crystal, case, functional, remark, result
amorphous SiO2 with an areal fluorine density of 4.1 atoms/nm², "etch step (*O)SiF3 + ClF3(g) → *OClF2 + SiF4(g) (ClF3 breaking the last Si-O back bond; once the site has reacted with 1 HF), Si site with initial Si-F bond lengths of 1.56, 1.57 and 1.57 Å and Si-O of 1.61 Å, cleavage of the 1.61 Å bond, 1.45 nm² surface cell", rev-vdW-DF2//r²SCAN+rVV10, "r2SCAN+rVV10 missed its lab check on barriers; a lower path may exist; one patch of a glass that a learned potential made; one site of one small amorphous model; the surface is metastable, as it has a lower form", "energy barrier from the adsorbed reactants to the transition state 0.40 eV; transition-state energy relative to the separated reactants 0.22 eV; overall activation energy (maximum energy rise from any state to any later state, desorption included) 0.40 eV"
otherwise H-passivated Si(001)-2×1 surface, "reaction SiH4(g) → SiH3* + H* (dissociative adsorption; SiH3 goes to the Ge atom and H to the Si atom) at the two atoms of one dimer (bare Si and bare Ge), 2.36 nm² surface cell", rev-vdW-DF2//r²SCAN+rVV10, r2SCAN+rVV10 missed its lab check on barriers, activation barrier from the adsorbed state 0.38 eV; transition-state energy relative to the separated reactants 0.06 eV; reverse barrier 1.91 eV; overall energy barrier (largest rise from any state to a later one) 0.38 eV
H-passivated Ge(110), "reaction Si2H6(g) + H* → SiH3* + SiH4(g) (exchange with a surface group; the molecule's Si atom gives one of its own H atoms to the leaving group, and takes the surface's) at a surface Ge atom, 1.36 nm² surface cell", r²SCAN+rVV10, not checked against measurements, "activation barrier from the adsorbed state 1.73 eV; transition-state energy relative to the separated reactants 1.50 eV; reverse activation energy from the adsorbed products 2.01 eV; overall activation energy, largest rise from any state to a later one, with desorption included 1.73 eV"
amorphous Al2O3 with 7.2 OH/nm², "reaction O-H* + SiMe2(nBu)(NMe2) → O-SiMe2(nBu)* + HNMe2 (SiMe2(nBu)(NMe2) = butyl(dimethylamino)dimethylsilane), 2.22 nm² supercell", HSE06-D3(BJ)//r²SCAN+rVV10, r2SCAN+rVV10 missed its lab check on barriers; a lower path may exist; one patch of a glass that a learned potential made; the slab has a lower form, E_a from the adsorbed state 1.01 eV; transition-state energy relative to the separated reactants -0.46 eV
otherwise hydrogen-terminated 4H-SiC(0001) surface, "reaction SiH3* + H* → SiH2* + H2(g) (elimination from an adsorbed fragment; the group's H leaves with the other site's H, and its Si atom bonds to that site) at two neighbouring top atoms (Si-SiH3 and Si-H), 0.98 nm² supercell", HSE06-D3(BJ)//r²SCAN+rVV10, not checked against measurements, energy barrier 3.02 eV; reverse activation energy relative to the adsorbed products 1.54 eV
amorphous HfO2 with 6.7 OH/nm², "reaction O-H* + HfCp(NMe2)3 → O-Hf(NMe2)3* + CpH (HfCp(NMe2)3 = (cyclopentadienyl)tris(dimethylamido)hafnium), 1.19 nm² supercell", HSE06-D3(BJ)//r²SCAN+rVV10, r2SCAN+rVV10 missed its lab check on barriers; a higher saddle may lie on the way; crowded by its periodic images; includes a rearrangement of the surface; one patch of a glass that a learned potential made; other bonds change too, E_a from the adsorbed state 1.17 eV
"Si(111) capped by a monolayer of H, one on each topmost Si", "etch step (*Si)GeHF2 + H2O(g) → *SiH + GeHF2(OH)(g) (H2O breaking the last Ge-Si back bond), 1.15 nm² surface cell", ωB97M-V//r²SCAN+rVV10 with a CCSD(T) cluster correction, r2SCAN+rVV10 missed its lab check on barriers, "intrinsic activation energy (relative to the adsorbed reactant) 2.18 eV; transition-state energy relative to the separated reactants 1.93 eV; reverse activation energy from the adsorbed products 2.04 eV; overall energy barrier, desorption included (largest energy rise from any state to any later state) 2.18 eV"
β-phase Si3N4(0001) covered by 6.0 OH and 6.0 NH per nm², "reaction O-H* + HfCp2Me2 → O-Hf(C5H5)2Me* + CH4 (HfCp2Me2 = bis(cyclopentadienyl)dimethylhafnium), 1.50 nm² supercell", optB88-vdW//r²SCAN+rVV10, r2SCAN+rVV10 missed its lab check on barriers; the slab has a lower form, E_a from the adsorbed state 0.39 eV; transition-state energy relative to the separated reactants -0.41 eV
"TiN (100), bare", "reaction Mo(NMe2)4 → C8H23MoN4* + H* (by C-H scission, on the surface's metal atoms; Mo(NMe2)4 = tetrakis(dimethylamido)molybdenum), 1.16 nm² supercell", rev-vdW-DF2//r²SCAN+rVV10, r2SCAN+rVV10 missed its lab check on barriers; crowded by its periodic images; the path was followed in a higher electronic state, E_a from the adsorbed state 0.07 eV; transition-state energy relative to the separated reactants -2.44 eV
bare rutile TiO2(110), "etch step SOCl2(g) → Cl (on 1 Ti) + SOCl (on 1 O and 1 Ti) (SOCl2 breaking its S-Cl bond), 1.15 nm² cell", RPBE//r²SCAN+rVV10, not checked against measurements; sensitive to the slab's thickness, intrinsic activation energy (relative to the adsorbed reactant) 0.46 eV; transition-state energy relative to the separated reactants 0.74 eV; reverse barrier 1.15 eV; overall barrier (largest rise from any state to a later one) 0.74 eV
"Cu (111), bare", "reaction PhCOOH → C7H5O2* + H* (by O-H scission; PhCOOH = benzoic acid), 0.88 nm² supercell", RPBE//r²SCAN+rVV10, r2SCAN+rVV10 missed its lab check on barriers, E_a from the adsorbed state 1.04 eV; transition-state energy relative to the separated reactants 1.77 eV